RPBE//rev-vdW-DF2 gives HCOOH* → HCO* + OH* on the Ru(0001) surface with 1.3 (Cp) nm⁻² preadsorbed (1.59 nm² cell) (remark: the clean surface's cell may differ in width) an ETS(covered) − ETS(clean), both relative to the gas phase of 0.06 eV.
rev-vdW-DF2 predicts that the reaction Rh(acac)(cod)* + O* → Rh(cod)* + CH3C(O)2CHC(CH3)O* on Rh(211) precovered with 7.9 O per nm² (1.78 nm² cell, acac: acetylacetonate, cod: 1,5-cyclooctadiene) (remark: this method missed its lab check on clean surfaces' barriers; the layer rearranges into a higher form than its reference, and a lower one may exist; the clean surface's value is doubtful; the clean surface was searched harder than the layer; only an estimate, as no saddle converged; it binds differently on the clean surface; the clean surface's cell may differ in width) has an ETS(covered) − ETS(clean), both relative to the gas phase of 2.61 eV.
rev-vdW-DF2 predicts that the reaction Ir(CH2CHCHCH2)(Cp)* → Ir(CH2CHCHCH2)* + (Cp)* on Ir(211) precovered with 7.7 O per nm² (1.82 nm² cell) (remark: this method missed its lab check on clean surfaces' barriers; the barrier may be too high, as the path starts above the reactants' lowest state; the clean surface was searched harder than the layer; DFT didn't follow the whole path; the clean surface's value is doubtful) has an ETS(covered) − ETS(clean), both relative to the gas phase of 3.91 eV.
r2SCAN+rVV10//rev-vdW-DF2 predicts that the splitting of surface-bound HI into hydrogen and iodine adatoms on the (110) face of molybdenum already carrying 1.7 C6H6 per square nanometer (1.75 nm² cell) (remark: the same calculation in rev-vdW-DF2 missed its lab check on clean surfaces' barriers; the clean surface was searched harder than the layer; the clean surface's cell may differ in width; the clean surface's value is doubtful) has an ETS(covered) − ETS(clean), both relative to the gas phase of 0.04 eV.